When detachment of the CCHCHCHCHCH ring from Mo(cyclo[CCHCHCHCHCH])* on Mo(111), with both the ring and Mo remaining adsorbed is calculated with rev-vdW-DF2 (remark: this method missed its lab check; no saddle was found on the path), the energy of the proposed path's top above the adsorbed reactant is 1.13 eV.

We ran r2SCAN+rVV10 on adsorbed WOCl4 on β-Si3N4(0001) with surface densities of 6.0 nm⁻² NH2 and 6.0 nm⁻² NH (coverage 0.67 × 10¹⁴ cm⁻², molecular state) (remark: the gap nearly closes, so it's sensitive to the cell and method) and found that its net Bader charge on the adsorbate is -0.27 e and its vacuum level shift on adsorption is 1.16 eV.

When isolated Mg atom on defective free-standing ML 1T-ZrS2 (one V_S, upper S sublayer) is calculated with HSE06+rVV10 on r2SCAN+rVV10 geometries (remark: the same calculation in r2SCAN+rVV10 missed its lab check; a site away from the opening is lower), the binding energy (at its deepest site, against the free atom, positive if bound) is 1.72 eV and the energy relative to an adatom on the pristine sheet (at its deepest site) is -0.07 eV.

We ran r2SCAN+rVV10 on an unsupported (001) nanosheet comprising 4 cationic layers of orthorhombic Pca21-HfO2 (c as the polar axis, uptake of 2 H2O per surface plus transfer of 1 H⁺ from the positive to the negative surface, cell area 26 Å²) (remark: not checked against measurements) and found that its mean bond length of OH bound to 2 cations (at the polarization's negative face) is 2.18 Å, its mean Bader charge of OH bound to 2 cations (at the polarization's negative face) is -0.68 e, its mean bond length of H2O bound to 1 cation (at the polarization's negative face) is 2.24 Å and its mean Bader charge of H2O bound to 1 cation (at the polarization's negative face) is -0.02 e.

When the gas-phase ion-pair formation e⁻ + CNMe → CN⁻ + CH3⁺ + e⁻ (parent molecule: methyl isocyanide) is calculated with r2SCAN-D4//ωB97X-D3(BJ) (remark: not checked against measurements), the thermochemical threshold energy at 0 K is 10.38 eV.

We ran ωB97X-D3(BJ) on the abstraction reaction ReF6 + SiH3 → ReF5 + SiH3F in the gas phase and found that its Re-F distance (reacting bond in the first reactant) is 1.82 Å, its Re-F Mayer bond order (reacting bond in the first reactant) is 1.07 and its Hirshfeld charge on the Re in the first reactant is 0.92 e.

We ran RPBE//rev-vdW-DF2 on the NO adlayer on the Si-terminated NiSi2(111) surface (1.15 nm² of surface per periodic cell) (remark: not checked against measurements; the surface itself rearranges; at best metastable in rev-vdW-DF2; lies above a mixture of thinner and denser layers in rev-vdW-DF2) and found that its mean adsorption energy per adsorbate (negative if bound) (9.5 per nm²) is -0.94 eV, its mean adsorption energy per adsorbate (negative if bound) (11.3 per nm²) is -0.96 eV and its mean adsorption energy per adsorbate (negative if bound) (12.2 per nm²) is -0.76 eV.

When polar o-ZrO2 with 6.25% of the cations replaced by Sc and 1.56% of the O sites left vacant as compensation ((111) layer biaxially strained by -2%, one Zr30Sc2O63 quasirandom cell, no configurational averaging) is calculated with DFT-LDA (remark: not checked against measurements), the lattice constant a is 5.155 Å, the lattice constant b is 4.976 Å and the lattice constant c is 5.019 Å.

When a Zn atom (neighbours O at 1.93, 1.98 and 2.00 Å; H at 1.69 Å; nearest metal Zn at 2.79 Å; 1.69 Å from the defect) at an O vacancy holding two H (charge +2; as one H on metal and a hydroxyl; the missing O was bonded to 1 In and 3 Zn; nearest metals Zn at 1.9 Å, Zn at 1.9 Å, In at 2.4 Å, Zn at 2.5 Å and Zn at 3.0 Å) in amorphous InZnO_x (In/Zn = 1/3) is calculated with LAK ΔSCF on r2SCAN geometries (remark: not checked against measurements; a learned potential made the glass; without the cell's charged background, about 0.2 eV higher per unit of positive charge), the core-level Zn 2p binding-energy shift (relative to its element's mean in the defect-free film) is 0.91 eV.

We ran rev-vdW-DF2 on MoOBr2 adsorbed on Mo/N-terminated β-Mo2N(001) (remark: some starts fell apart, so it may be short-lived) and found that its zero-point energy change on adsorption is 0.04 eV, its net Bader charge on the adsorbate is -0.84 e, its work function change on adsorption (one adsorbate per 1.08 nm²) is 0.22 eV and its highest harmonic wavenumber of the adsorbate is 737 cm-1.

We ran CCSD(T)//ωB97X-D3(BJ) on the gas-phase dissociative electron attachment e⁻ + GaMe3 → GaMe2 + CH3⁻ (remark: not checked against measurements) and found that its thermochemical threshold energy at 0 K is 3.21 eV.

We ran HSE06 hybrid DFT on Ru on Ga's site in zinc-blende GaP (F-43m) (net spin 2 μB at charge -1 and 3 μB at charge -2) (remark: the spin is unsure; such energies were too low in their lab check) and found that its vertical emission energy if radiative (electron capture at charge -1) is 0.23 eV, its vertical photoionization energy (electron release from charge -2) is 0.58 eV, its vertical emission energy if radiative (hole capture at charge -2) is 1.67 eV and its vertical photoionization energy (hole release from charge -1) is 2.02 eV.

When an O atom (bonded to 1 In, 1 Ga and 1 Zn; 3.82 Å from the defect) at interstitial H (charge +1; as a hydroxyl; nearest metals Zn at 2.4 Å, In at 2.6 Å, Ga at 2.6 Å, In at 2.8 Å and In at 2.9 Å) in amorphous InGaZnO4 generated with a cooling rate of 270 K/ps is calculated with LAK on r2SCAN geometries (remark: such values missed their lab check; a learned potential made the glass), the quadrupole coupling C_Q of ¹⁷O is -4.96 MHz.

We ran ωB97X-D3(BJ) on the gas-phase adduct of Pt(PF3)3 with Si2H6 preceding oxidative addition to form Pt(SiH3)2(PF3)3 (spin singlet) and found that its Si-Si distance (bond that the reaction breaks) is 2.32 Å, its Si-Si Mayer bond order (bond that the reaction breaks) is 0.94, its Pt-Si distance (shorter bond that the reaction forms) is 2.47 Å, its Pt-Si Mayer bond order (shorter bond that the reaction forms) is 0.55, its Pt-Si distance (longer bond that the reaction forms) is 3.74 Å and its Pt-Si Mayer bond order (longer bond that the reaction forms) is 0.00.

When HF adsorption on Si(100)-2×1 with a single F on each atom of every dimer (coverage 0.85 × 10¹⁴ cm⁻², molecular state) is calculated with r2SCAN+rVV10, the net Bader charge on the adsorbate is -0.01 e and the vacuum level shift on adsorption is -0.23 eV.

We ran r2SCAN meta-GGA on regular network O atom close to the interface of amorphous Al2O3 on amorphous InGa3Zn2O8 (1.9 Å into the amorphous Al2O3 from interface 2, total charge +1, reaction: O-H → H on another O, sought towards the channel's middle) (remark: one path at one site in one model; not checked against measurements) and found that its forward barrier is 0.50 eV, its reverse barrier is 0.19 eV and its reaction energy (final less initial state) is 0.31 eV.